| compound | space group | functional | Drude plasma frequency [eV] |
|---|---|---|---|
| LaPdSn | P-62m | r2SCAN, from the optical spectrum | 2.10 |